Computed values

amorphous oxide of Ga and Zn in the atomic ratio 1:5, Zn atom (neighbours O at 1.83, 1.93 and 2.02 Å; nearest metal Zn at 2.80 Å; 3.68 Å from the defect) at an O vacancy holding one H (charge 0; as H on metal; the missing O was bonded to 4 Zn; nearest metals Zn at 1.7 Å, Zn at 2.1 Å, Zn at 2.2 Å, Zn at 2.7 Å and Ga at 3.2 Å); LAK on r2SCAN geometries (remark: a learned potential made the glass; it may ionize in a larger cell; this form is never the stable one in HSE06); l = 0 component of the spin population in the atom's PAW augmentation sphere: 0.007 electrons; α minus β p-electron population in the atom's PAW sphere: 0.003 electrons; d contribution to the atomic spin moment inside the PAW sphere: -0.001 electrons
low-density a-InGaZnO4 (ρ = 5.53 g/cm³), In atom (neighbours O at 2.09, 2.15, 2.21 and 2.32 Å; nearest metal Ga at 3.00 Å; 2.01 Å from the defect) with the most spin in its sphere at an O vacancy (charge +1; the missing O was bonded to 2 In and 1 Ga; nearest metals In at 2.0 Å, In at 2.2 Å, Ga at 2.8 Å, Zn at 3.8 Å and Zn at 4.0 Å); HSE06 on r2SCAN geometries (remark: a learned potential made the glass; this form is never the stable one in HSE06); l = 0 component of the spin population in the atom's PAW augmentation sphere: 0.135 electrons; α minus β p-electron population in the atom's PAW sphere: 0.077 electrons; d contribution to the atomic spin moment inside the PAW sphere: 0.008 electrons
a-InGaZnO (In:Ga:Zn = 1:3:2), O atom (neighbours Ga at 1.86 Å (which has 3 O), Ga at 1.90 Å (4 O), In at 2.10 Å (5 O); 2.29 Å from the defect) at an O vacancy (charge +1; the missing O was bonded to 1 In, 1 Ga and 1 Zn; nearest metals Ga at 1.7 Å, Zn at 2.0 Å, In at 2.5 Å, Ga at 3.1 Å and In at 3.4 Å); HSE06 on r2SCAN geometries (remark: a learned potential made the glass; this form is never the stable one in HSE06); l = 0 component of the spin population in the atom's PAW augmentation sphere: 0.007 electrons; α minus β p-electron population in the atom's PAW sphere: 0.041 electrons
amorphous oxide of Ga and Zn in the atomic ratio 1:1, Ga atom (neighbours O at 1.83, 1.93, 1.98, 2.13 and 2.16 Å; nearest metal Ga at 2.99 Å; 3.9 Å from the defect) at an O vacancy (charge +1; the missing O was bonded to 2 Ga and 2 Zn; nearest metals Ga at 1.8 Å, Ga at 1.8 Å, Zn at 2.3 Å, Zn at 2.4 Å and Zn at 3.5 Å); LAK on r2SCAN geometries (remark: a learned potential made the glass; this form is never the stable one in HSE06); l = 0 component of the spin population in the atom's PAW augmentation sphere: 0.006 electrons; α minus β p-electron population in the atom's PAW sphere: 0.004 electrons; d contribution to the atomic spin moment inside the PAW sphere: 0.000 electrons